Calculations on Mg$_8$Zn$_9$Al$_3$(100) (Im-3) with RPBE yield a RPBE adsorption energy of Cl of -1.56 eV, a RPBE adsorption energy of OH of -1.33 eV and a difference in adsorption energy (Cl minus OH) calculated with the RPBE functional of -0.23 eV.
With r2SCAN, we obtain for Ir$_2$PtGe$_7$ (I4/mmm) an average volume per atom of 17.0 Å^3/atom.
Calculations on LiFeO$_2$ (C2/m) with HSE06 yield a ΔH$_f$ of -1.89 eV atom⁻¹. In the lab, LiFeO2 (cubic, Fm-3m) shows a formation enthalpy of -769 kJ/mol (298 K).
With r2SCAN, we obtain for BaSrScGaSnO$_3$(001) (P4/nmm) a WF of 0.95 eV.
With the study of adsorption in HSE06+D4 (starting from r²SCAN's structures), we obtain for the (102) surface of ZnAl2SiAs4 (I-42m) (slab: large) an energy change on hydrogen adsorption using the HSE06 hybrid functional with Grimme's D4 dispersion of -0.18 eV.
Calculations on Cu$_2$Si$_2$O$_5$ (Aea2) with r²SCAN+U+rVV10 yield a net magnetization of 0.00 μB/atom.
With r2SCAN, we obtain for Fe$_4$Sb$_5$Te$_3$(11-1) (P1) an E$_{surf}$ of 0.78 J m-2.
With r2SCAN, we obtain for Li7Ta11N16 (P2/m) a ΔH$_f$ of -1.27 eV atom⁻¹.
Calculations on Lu$_3$HfV$_4$O$_{12}$ (P2$_1$/m) with r2SCAN yield a modulus of rigidity (G) of 83 GPa and a Young's modulus E of 218 GPa.
Calculations on CsHf$_{11}$Bi$_3$ (P-3m1) with r²SCAN+rVV10 yield an average volume per atom of 26.5 Å^3/atom.
With HSE06, we obtain for TlScZr$_2$Se$_6$ (P-31m) a calculated band gap of 1.36 eV.
Calculations on Hf$_3$Ni$_3$As$_4$ (I-43d) with r²SCAN+rVV10 yield a net magnetization of 0.00 μB/atom.
With HSE06+D3, we obtain for Sb$_2$Te$_2$S (R-3m) a ΔH$_f$ of -0.18 eV atom⁻¹.
With r2SCAN, we obtain for MgAl$_4$Sb$_5$ (I-4) a modulus of rigidity (G) of 15 GPa and a Young's modulus E of 40 GPa.
Calculations on Cs$_2$MgSi$_4$Te$_8$ (I-42m) with r2SCAN yield a bulk elastic modulus of 10 GPa.
Calculations on RaPd$_2$Sn (Pmmn) with r2SCAN yield a modulus of rigidity (G) of 19 GPa and a Young's modulus E of 50 GPa.